DFT results

r²SCAN+rVV10 run on clean TiN(100) slab, Cl atom (bonded to Si, and to Ti of the surface; one of 2 alike) of intact adsorbed SiCl2, θ = 0.86 nm⁻² finished: bond distance R(Cl–Si) = 2.17 Å, d(Cl–Ti_surf) = 2.78 Å, height relative to the topmost heavy atom of the surface before adsorption = 2.6 Å
r²SCAN+rVV10 run on zinc-blende ZnS(110), with one H2S for each top Zn, a third of them split into SH and H, Cl atom (in Cl5Si2; bonded to Si; accepting an H bond from S; one of 5 alike) of the adsorbed product of the step S-H* + Si2Cl6 → S-Si(SiCl3)Cl2* + HCl (SiCl3 = trichlorosilyl), coverage 0.82 per nm² (remark: the surface is metastable, as it has a lower form; the product may have lower forms) finished: bond distance R(Cl–Si) = 2.08 Å, accepted H-bond length (H···acceptor, S donor) = 2.49 Å, height relative to the topmost heavy atom of the surface before adsorption = 1.8 Å